Computed values

Task: estimate the r2SCAN meta-GGA result for GaSb2Se (C2/m, #12).
Answer: hole effective mass (harmonic mean over directions) 0.443 mₑ

Q: What does HSE06 hybrid DFT give for SrNbNO2 (Ima2, #46) (10 GPa)?
A: The lattice parameter along the a axis is 7.884 Å, the b-axis lattice constant is 5.633 Å, the length of lattice vector c is 5.652 Å, the ρ is 5.994 g/cm^3, the mean NN distance is 2.025 Å and the minimum first-shell distance around O is 1.953 Å.

Task: estimate the evGW0@r2SCAN result for copper zinc tin sulfide (C2, #5).
Answer: calculated band gap 0.8 eV

Task: estimate the DFT-LDA result for CsLi2Cl3 (P-4m2, #115) (remark: without LO-TO splitting).
Answer: highest phonon wavenumber at q = 0 (without LO–TO splitting) 413 cm-1

Q: What does r2SCAN meta-GGA give for La2NiSb (Pnma, #62) (+2% [001] uniaxial strain)?
A: The maximum first-shell La–neighbour separation r_max is 2.990 Å and the average strain perpendicular to the loading direction is -0.570 %.

Q: What does PBEsol+DMFT give for Zr3Cr2C2N3 (R3m, #160)?
A: The maximum dynamically screened moment of a d shell in the paramagnetic state is 2.511 μB and the largest unscreened (instantaneous) d-shell local moment is 2.834 μB.

Q: What does GLLB-SC give for Ca4Mg2As2BiSb (Cm, #8)?
A: The electron effective mass is 0.35 mₑ.

Task: estimate the r2SCAN meta-GGA result for CsY5S8 (C2/m, #12).
Answer: cell volume per atom 27 Å³ per atom

Q: What does r2SCAN+rVV10 give for WOCl2 (C2/m)?
A: The formation energy is -1.5 eV per atom.
As measured, WOCl2 (phase not stated) has a formation enthalpy of -648 kJ/mol (298 K).

Q: What does HLE16 give for carbon disulphide (P4_2/mnm, #136)?
A: The calculated direct band gap is 3.394 eV.

Task: estimate the DFT (PBEsol) result for RuF2Cl2 (Cmmm, #65) (remark: not the ground state).
Answer: largest single-site spin moment (m_max) 1.526 μB

Q: What does DFT (PBEsol) give for HfIrAg (Cmcm) (on the lattice of HfIrCu)?
A: The mean density of states in a window of roughly ±0.2 eV centred on E_F is 0.403 states/eV per atom, the arithmetic mean of the Voigt and Reuss shear moduli is 85.28 GPa, the VRH Young's modulus is 231.7 GPa, the Poisson's ratio ν_H in the Hill approximation is 0.359, the isotropic aggregate V_P is 4.804 km s⁻¹ and the polycrystalline shear wave velocity is 2.255 km s⁻¹.

Q: What does DFT (PBEsol) give for Pb2SnMg2Se5 (I4mm, #107)?
A: The cell volume per atom is 25 Å³ per atom.

Q: What does vdW-DF-cx give for BaLa2Fe (R-3m, #166)?
A: The calculated band gap is 0.0 eV.

Q: What does DFT (PBEsol) give for Mo2RhNi (Pmmn, #59)?
A: The mean density of states in a window of roughly ±0.2 eV centred on E_F is 0.667 states/eV per atom, the arithmetic mean of the Voigt and Reuss shear moduli is 128.1 GPa, the VRH Young's modulus is 333.5 GPa, the Poisson's ratio ν_H in the Hill approximation is 0.302, the isotropic aggregate V_P is 6.443 km s⁻¹ and the polycrystalline shear wave velocity is 3.434 km s⁻¹.

Q: What does DFT (PBEsol) give for ordered Hf2In0.5Ga0.5 (Cmmm, #65)?
A: The cell volume per atom is 20 Å³ per atom.